Calculations on Al3Li (I4/mmm) with DFT-r2SCAN yield a formation enthalpy of -0.08 eV/atom. With PBE+D3(BJ), we obtain for a two-dimensional (2D) nanosheet of ordered GaSe0.5S0.5 a formation enthalpy of -0.57 eV/atom. Calculations on Ge2O8SiSn (P1) (superlattice period 1 + 1) with MACE-MPA-0 (machine-learned potential) yield a formation enthalpy of -2.01 eV/atom. With DFT-r2SCAN, we obtain for PdPtGeSi (Pmc21) (1 + 1 superlattice) a formation enthalpy of -0.51 eV/atom. Calculations on C2SnTa (P3m1) (superlattice period 4 + 4) with SevenNet-0 (machine-learned potential) yield a formation enthalpy of 0.32 eV/atom. Calculations on Cd2HfPd2TiZn2 (Pmm2) (superlattice period 2 + 2) with PET-MAD-S 1.6 (machine-learned potential) (remark: doubtful: it relaxed to a cell whose proportions differ from the given one's by over 8%) yield a formation enthalpy of -0.25 eV/atom. With PET-OMat-S (machine-learned potential), we obtain for Fe6NiPt (P4/mmm) (superlattice period 1 + 1) (remark: doubtful: it relaxed to a cell whose proportions differ from the given one's by over 8%) a formation enthalpy of -0.02 eV/atom. Calculations on Fe2CoNiB4 (Pm) (2 + 2 superlattice) with DFT-PBE yield a formation enthalpy of -0.35 eV/atom.